Computed values

With r2SCAN, we obtain for Sc₂Zr₃N₄ (No. 164) an elongation of the equilibrium morphology of 1.06, a flatness of the equilibrium crystal shape of 1, a percentage of total facet area from the dominant form in the equilibrium morphology of 91.7 %, an average surface energy γ_avg of the Wulff particle of 1.48 J/m^2, an E_f of a 5 nm nanoparticle of -1.677 eV per atom and a sphericity Ψ of the equilibrium particle shape of 0.82. Calculations on CaLaAlO4 (I4mm) with r2SCAN yield a surface V_O formation energy of 5.46 eV. With G0W0 with spin-orbit coupling, we obtain for PdH₆C₄O₄ (No. 11) a calculated band gap E_g of 3.1 eV. Calculations on YCo₆P₄ (No. 187) with r2SCAN yield a shear elastic modulus of 106 GPa and a Young's modulus of elasticity of 271 GPa. With r2SCANh, we obtain for Ba7SrSn12O32 (Cm) a calculated band gap E_g of 3.7 eV. Calculations on rhombohedral perovskite BiAlO₃ with r2SCAN+rVV10 yield a ΔE_f of -2.3 eV per atom. Calculations on Pd2S (Cmcm) with r2SCAN yield an atomic volume of 18 Å³ per atom. Calculations on ZrTi3N (Cm) with r2SCAN yield a bulk modulus B of 132 GPa. Calculations on the (001) surface of Cr2Rh3 (I4/mmm) with r2SCAN yield a specific surface energy of 2.0 J/m^2. Calculations on Tl4PbSe3 (I4/mcm) with r2SCAN+rVV10 yield a ΔE_f of -0.5 eV per atom. Calculations on Pr₂Ni₃P₄ (No. 115) with r2SCAN yield a ΔE_f of -1.1 eV per atom. Calculations on a neutral O vacancy in GaSnO2 (R-3m) (O-rich) with r2SCAN yield an E_form of 4.2 eV.